Calculated properties

[r²SCAN] cubic ErPd2In (Fm-3m): volume-normalised absorption cross-section of a small spherical particle in water over 400–700 nm = 34 μm²/μm³, volume-normalised absorption cross-section of a small spherical particle in water over 700–1350 nm = 3.2 μm²/μm³
[r²SCAN] cubic Fe15Si (Pm-3m): bare plasma frequency ωpl = 4.56 eV, √⟨v_F²⟩ = 4.26 ×10⁵ m/s, product of electrical resistivity ρ and carrier mean free path λ = 11.8 ×10⁻¹⁶ Ω m², spin polarization of the current = 47 %
[r2SCAN shifted to the HSE06 gap] triclinic Lu3AgO6 (P-1): theoretical offset of the absorption onset above the band gap = 0.35 eV, E_onset (direct absorption, α = 10/μm) = 2.84 eV, coefficient of direct absorption for 589 nm light = 0.00 per μm, ideal solar cell efficiency for a 0.5 μm thick absorber with direct absorption only = 10.5 %
[r2SCAN+U] monoclinic CaV2O4 (P21/c): elastic shear modulus = 102 GPa, Young modulus = 258 GPa, Poisson ratio (ν) = 0.27, mass density = 4.61 g cm⁻³, bulk modulus = 183 GPa, universal elastic anisotropy (AU) = 0.05